| crystal | symmetry | case | functional | result |
|---|---|---|---|---|
| Sr₂Ta₂O₇ (strontium pyrotantalate) | #227 | - | MACE-MPA-0+D3(BJ) (machine-learned potential) | Hill shear modulus 85.76 GPa; Hill Young's modulus EH 215.1 GPa; C11 235.9 GPa; C12 100.6 GPa; C44 100.5 GPa; ν_VRH 0.254 |
| MoSn₂ | #180 | - | r2SCAN | Hill shear modulus 80.89 GPa; Hill Young's modulus EH 202.5 GPa; C11 235.9 GPa; C12 70.10 GPa; C13 86.18 GPa |
| Pd5IrGeSi2 | Amm2 | - | PET-OMat-S (machine-learned potential) | Hill shear modulus 47.02 GPa; Hill Young's modulus EH 129.0 GPa; ν_VRH 0.372; polycrystalline longitudinal elastic wave velocity vl 4.666 km s⁻¹; aggregate shear-wave velocity VS 2.107 km s⁻¹; elastic Debye temperature θD 287.7 K |
| HfTiVN₃ | #164 | ordered, space group P3̄m1, 33% unlike pairs | SevenNet-l3i5 (machine-learned potential) | Hill shear modulus 99.84 GPa; Hill Young's modulus EH 266.6 GPa; frequency of the highest optical mode at Γ in the computed cell 610.5 1/cm; total-energy difference E − E(ordered P3m1) -20.74 meV per atom; ν_VRH 0.335; polycrystalline longitudinal elastic wave velocity vl 6.749 km s⁻¹ |